Computed values

HSE06 gives an ultrathin sheet of Hf$_{4}$ZrSe$_{10}$ (strained +0.75% along both in-plane axes) an electron affinity (EA) of 4.81 eV.

LDA gives ZnAs$_{2}$Te in R3m ((0001) plane strained biaxially by -0.5%) a calculated energy band gap of 0.47 eV.

PBEsol predicts that CaPt$_{2}$AlSi in P4/nmm has a density of electronic states g(E) within roughly 0.2 eV on either side of the Fermi level of 0.568 states/eV per atom, a G$_{Hill}$ of 18.83 GPa, an elastic modulus C$_{11}$ of 155.6 GPa, an elastic modulus C$_{12}$ of 91.79 GPa, an elastic modulus C$_{13}$ of 119.1 GPa and an elastic modulus C$_{33}$ of 203.4 GPa.

HSE12s gives Ag$_{7}$Cu in Fmmm an atomic volume of 17.2 Å³/atom.

Experiment gives unstrained RbF (Fm-3m) a band gap of 10.4 eV. GW (G₀W₀@PBE) predicts that rock-salt RbF in Fm-3m (+2% uniaxial strain along [001]) has a calculated min. direct gap of 9.105 eV.

HSE06+BSE predicts that KScS$_{2}$ in P6$_{3}$/mmc has an electron–hole binding energy of the lowest direct excitonic state of 0.586 eV, a spectral position of the lowest-energy bright exciton of 3.049 eV and a n$_{BSE}$(589 nm) of 2.633.

CAM-B3LYP gives Mg6TiO8 in Fm-3m (-1% uniaxial strain along [001]) an atomic volume of 9.9 Å³/atom.

r²SCAN predicts that CuAgBiF$_{8}$ in Cm (under uniaxial strain of -2.25% in the [100] direction) has a maximum distance from F to its first-shell neighbors of 2.288 angstrom.

HSEsol gives AlGa$_{3}$Sn$_{4}$S$_{4}$ in Pm (under 4.5 GPa pressure) (remark: doubtful: the cells may differ in a second way, such as a distortion that only some of them made, so their differences needn't come from the stated change) a density of electronic states g(E) within roughly 0.4 eV on either side of the Fermi level of 0.216 states/eV per atom.

vdW-DF-cx predicts that Cr1 Li2 O4 Rb1 in I-42m (spins ferromagnetic) (remark: doubtful: it includes the strain energy of another functional's geometry) has an E$_{form}$ of -2.20 eV per atom.

HISS predicts that CoNi$_{4}$Au$_{3}$ in Cmmm (remark: doubtful: the cell isn't fully relaxed) has a net spin moment of 0.75 Bohr magnetons per atom.

r²SCAN predicts that Mn$_{4}$Fe in I4/m has an E$_{form}$ of 0.40 eV per atom.